Computed values

Within HSE06+D3(BJ), an O vacancy in the near-interface region of amorphous Al2O3 on a single MoS2 layer (site in the amorphous Al2O3 film, 6.2 Å off interface 1, CN = 3 (Al)) (remark: one site in one model; a nearby site is lower; a lower state of another sort isn't counted; includes a wider rearrangement of the stack; not converged with the cell's size; a lower structure may be missing; this method missed its lab check) is found to have an effective correlation energy U (charge +1) of -0.85 eV. interstitial O in amorphous In-Ga-Zn oxide (In:Ga:Zn = 5:1:6) (at a site where it rests at charge 0 as a peroxide ion, with O bonded to Ga at 1.88 Å, In at 2.37 Å, and O bonded to Zn at 2.01 Å, Zn at 2.12 Å, In at 2.36 Å) was studied in HSE06 (relaxed in HSE06) (remark: a learned potential made the glass; not checked against measurements, and a related check on crystals missed; one site in one model; includes a lasting rearrangement of the glass), where its effective correlation energy U equals 0.22 eV. Zn substituting for Si near the a-SiO2/a-InGaZnO4 interface (site in the amorphous SiO2 film, 0.8 Å off interface 2, CN = 4 (O)) was studied in TASK (remark: one site in one model; includes a wider rearrangement of the stack; involves a charge at which the stack's own anions bond to each other; not converged with the cell's size; the same calculation in HSE06 missed its lab check), where its effective correlation energy U (charge -1) equals 0.26 eV. Within hybrid DFT (HSE06), N on O's site near the interface of amorphous HfO2 on amorphous InGaZn4O7 (4.0 Å into the amorphous InGaZn4O7 from interface 2, at a site bonded to 1 Ga + 2 Zn) (remark: one site in one model; includes a wider rearrangement of the stack; not converged with the cell's size; this method missed its lab check) is found to have an effective correlation energy U (charge +3) of -1.00 eV. H interstitial close to the Si(001)/Si2N2O interface (0.5 Å from interface 1 into the Si, q = +1: bonded to 1 Si, q = -1: bonded to 1 Si) was studied in HISS (remark: one site in one model; includes a wider rearrangement of the stack; not converged with the cell's size; the same calculation in HSE06 missed its lab check), where its effective correlation energy U (charge 0) equals -0.55 eV. Within HISS, interstitial O near the interface of amorphous HfO2 on amorphous InGaZnO4 (0.0 Å into the amorphous HfO2 from interface 1, bonded to 2 O at charge +2, bonded to 1 Ga + 1 Hf + 1 Zn at charge -2) (remark: one site in one model; includes a wider rearrangement of the stack; the defect moves or rebonds away from this site; its depth differs with its charge; the same calculation in HSE06 missed its lab check) is found to have an effective correlation energy U (charge +1) of 0.14 eV. interstitial H near the interface of HfO2 on GaAs(110) (0.0 Å into the GaAs from interface 2, the lower (110) face of GaAs against HfO2, bonded to 1 H at charge +1, bonded to 1 Hf at charge -1) was studied in HISS (remark: one site in one model; the defect moves or rebonds away from this site; the same calculation in HSE06 missed its lab check), where its effective correlation energy U (charge 0) equals -0.90 eV. interstitial H near the interface of SiO2 on the polar faces of Al0.25Ga0.75N (1.0 Å into the amorphous SiO2 from interface 1, the metal face, (0001), of Al0.25Ga0.75N against SiO2, bonded to 1 O at charge +1, bonded to 1 Ga at charge -1) was studied in DFT (r2SCAN) (remark: one site in one model; the H stays a proton, with its electrons on the stack's own atoms; the same calculation in HSE06 missed its lab check), where its effective correlation energy U (charge 0) equals -1.46 eV. Ga on As's site near the interface of pseudomorphic In0.5Ga0.5As on InP(001) (3.8 Å into the In0.5Ga0.5As from interface 1, at a site bonded to 2 Ga + 2 In) was studied in TASK (remark: one site in one model; the same calculation in HSE06 missed its lab check), where its effective correlation energy U (charge +1) equals 0.25 eV, its effective correlation energy U (charge 0) equals 0.51 eV and its effective correlation energy U (charge -1) equals 0.40 eV. Within TASK, N on O's site near the interface of amorphous Al2O3 on amorphous InGa3Zn2O8 (6.3 Å into the amorphous InGa3Zn2O8 from interface 1, at a site bonded to 1 Ga + 2 In + 1 Zn) (remark: one site in one model; includes a wider rearrangement of the stack; a lower state of another sort isn't counted; not converged with the cell's size; an unsure charge correction; the same calculation in HSE06 missed its lab check) is found to have an effective correlation energy U (charge +4) of 0.45 eV. interstitial oxygen close to the interface of amorphous Al2O3 with the (001) face of In2O3 in the bixbyite structure (2.7 Å from interface 2 inside amorphous Al2O3, coordinated by 1 Al + 1 In + 1 O in the +2 charge state and by 2 Al + 2 In in the -2 state) was studied in HISS (remark: one site in one model; not converged with the cell's size; its depth differs with its charge; the same calculation in HSE06 missed its lab check), where its effective correlation energy U (charge +1) equals -0.47 eV. Within hybrid DFT (HSE06), a silicon vacancy (V_Si) in the vicinity of the Si(111)-SiO2 interface (4.7 Å into the Si from interface 2, at a site bonded to 4 Si) (remark: one site in one model; a nearby site is lower; a lower state of another sort isn't counted; includes a wider rearrangement of the stack; its rebonding leaves an atom further out short of a bond; not converged with the cell's size; this method missed its lab check) is found to have an effective correlation energy U (charge +1) of 0.11 eV. Within HISS, a C vacancy near the interface of nitrided SiO2 on the polar faces of 4H-SiC (3.8 Å into the 4H-SiC from interface 1, the Si face, (0001), of 4H-SiC against nitrided SiO2, at a site bonded to 4 Si) (remark: one site in one model; the same calculation in HSE06 missed its lab check) is found to have an effective correlation energy U (charge +1) of 0.15 eV, an effective correlation energy U (charge 0) of 1.16 eV and an effective correlation energy U (charge -1) of -0.26 eV. Within DFT (r2SCAN), Na interstitial near the SiO2/Si3N4 interface (within amorphous Si3N4, 4.4 Å off interface 2, attached to 4 N in charge state q = +1, to 4 N in charge state q = -1) (remark: one site in one model; the same calculation in HSE06 missed its lab check) is found to have an effective correlation energy U (charge 0) of -1.15 eV. Within DFT (r2SCAN), near-interface V_Si in a SiO2/Si0.75Ge0.25(110) stack (Si0.75Ge0.25 strained to Si) (0.8 Å into Si0.75Ge0.25 from interface 2, local environment 1 O + 3 Si) (remark: one site in one model; includes a wider rearrangement of the stack; its rebonding leaves an atom further out short of a bond; not converged with the cell's size; the same calculation in HSE06 missed its lab check) is found to have an effective correlation energy U (charge 0) of 1.73 eV. Within HISS, an O vacancy near the interface of HfO2 on SiO2 on Si(001) (a-HfO2 region, 4.6 Å from interface 3 (second interface of SiO2 with HfO2), 3-fold coordinated to Hf) (remark: one site in one model; includes a wider rearrangement of the stack; not converged with the cell's size; a lower structure may be missing; the same calculation in HSE06 missed its lab check) is found to have an effective correlation energy U (charge +1) of -0.94 eV. a vacant oxygen site near the boundary between the Al2O3 overlayer and arsenic-terminated GaAs(001) (located 2.2 Å into the amorphous Al2O3 film from interface 1, the upper As-terminated (001) GaAs surface, bonded to 4 Al atoms) was studied in HISS (remark: one site in one model; a nearby site is lower; a lower state of another sort isn't counted; includes a wider rearrangement of the stack; not converged with the cell's size; a lower structure may be missing; the same calculation in HSE06 missed its lab check), where its effective correlation energy U (charge +1) equals 0.06 eV. a Ga vacancy near the interface of SiO2 on GaN(1-100) (1.5 Å into the GaN from interface 2, at a site bonded to 4 N) was studied in TASK (remark: one site in one model; the defect moves or rebonds away from this site; the same calculation in HSE06 missed its lab check), where its effective correlation energy U (charge +3) equals 1.32 eV, its effective correlation energy U (charge +2) equals -0.23 eV, its effective correlation energy U (charge +1) equals 0.08 eV and its effective correlation energy U (charge 0) equals 0.49 eV. Within DFT (r2SCAN), Ga replacing As near the interface between an Al2O3 overlayer and cation-terminated In0.5Ga0.5As(001) (8.0 Å from interface 1 toward the In0.5Ga0.5As bulk, top cation-terminated (001) In0.5Ga0.5As/Al2O3 boundary, bonds to 2 Ga + 2 In) (remark: one site in one model; the same calculation in HSE06 missed its lab check) is found to have an effective correlation energy U (charge 0) of 0.44 eV and an effective correlation energy U (charge -1) of 0.37 eV. Within TASK, Zn substituting for Hf near the a-HfO2/a-InGa3Zn2O8 interface (site in the amorphous HfO2 film, 1.7 Å off interface 1, CN = 6 (O)) (remark: one site in one model; involves a charge at which the stack's own anions bond to each other; not converged with the cell's size; the same calculation in HSE06 missed its lab check) is found to have an effective correlation energy U (charge -1) of -0.75 eV. Within DFT (r2SCAN), H interstitial close to the Si(111)/Si3N4 interface (distance to interface 1 = 0.6 Å, in a-Si3N4, CN(N) = 1 at q = +1, CN(Si) = 1 at q = -1) (remark: one site in one model; its rebonding leaves an atom further out short of a bond; its depth differs with its charge; the same calculation in HSE06 missed its lab check) is found to have an effective correlation energy U (charge 0) of -3.00 eV. Within DFT (r2SCAN), oxygen interstitial close to the amorphous ZrO2/amorphous Al2O3 interface (2.7 Å into amorphous Al2O3 from interface 1, bonded to 1 Al + 1 O at charge +2 and to 2 Al + 1 Zr at charge -2) (remark: one site in one model; not converged with the cell's size; its depth differs with its charge; the same calculation in HSE06 missed its lab check) is found to have an effective correlation energy U (charge 0) of 0.15 eV and an effective correlation energy U (charge -1) of 0.49 eV. H interstitial close to the Si(001)/Al2O3 interface (0.0 Å into the amorphous Al2O3 from interface 2, the lower (001) face of Si against Al2O3, bonded to 1 Si at charge +1, bonded to 1 Si at charge -1) was studied in DFT (r2SCAN) (remark: one site in one model; its rebonding leaves an atom further out short of a bond; the same calculation in HSE06 missed its lab check), where its effective correlation energy U (charge 0) equals -1.47 eV. Within TASK, interstitial H near the interface of orthorhombic HfO2(100) on amorphous SiO2 (1.5 Å into the amorphous SiO2 from interface 2, bonded to 1 O at charge +1, bonded to 1 Hf + 1 Si at charge -1) (remark: one site in one model; the H stays a proton, with its electrons on the stack's own atoms; its depth differs with its charge; the same calculation in HSE06 missed its lab check) is found to have an effective correlation energy U (charge 0) of -4.23 eV.